First-principles data

## Mn substituting for Ru at the Σ3 (111)[1-10] symmetric tilt grain boundary in CsCl-type RuAl, with 1.62 solute atoms per square nanometre
DFT-r2SCAN results
remark: not checked against measurements
energy of segregation from the same kind of site in bulk RuAl to the most stable site (negative if bound): -0.05 eV